Compound & Space group & System & Theory & Remark & Result \\
\hline
LaMnSiN & P4/nmm & -1.2% uniaxial strain along [001] & PET-OMat-S (machine-learned potential) & - & volume 15.7 Å³ per atom \\
Ti6IrBi & Pm-3 & - & HSE06 & - & bulk modulus 150 GPa \\
In2Ga2PSb3 & R-3m & - & HSE06 & - & volume 23.9 Å³ per atom \\
Y$_{2}$LaScS$_{6}$ & C2/m & - & r2SCAN & doubtful: it includes the strain energy of another functional's geometry & formation energy -2.34 eV per atom \\
ordered AlP$_{0.25}$As$_{0.25}$Sb$_{0.5}$ & Cm & +3% uniaxial strain along [001] & r2SCAN & - & volume 25.7 Å³ per atom \\
Hf$_{3}$NbFe$_{4}$ & P4/mmm & - & SevenNet-l3i5 (machine-learned potential) & - & elastic constant C44 24.19 GPa; Poisson's ratio (Hill average) 0.417; longitudinal speed of sound in a polycrystal 4.437 km/s; transverse speed of sound in a polycrystal 1.676 km/s; elastic Debye temperature 228.9 K \\
ordered In$_{0.6}$Ga$_{0.4}$N & I$\bar{4}$m2 & - & r2SCAN & - & hole mass (harmonic mean over directions) 0.146 m_e \\
Y$_{6}$FeAs$_{2}$ & P$\bar{6}$2m & - & MACE-MPA-0 (machine-learned potential) & - & shear modulus (Hill average) 34.35 GPa; Young's modulus (Hill average) 88.99 GPa; elastic constant C11 119.5 GPa; elastic constant C12 58.93 GPa; elastic constant C13 49.54 GPa; elastic constant C33 101.3 GPa \\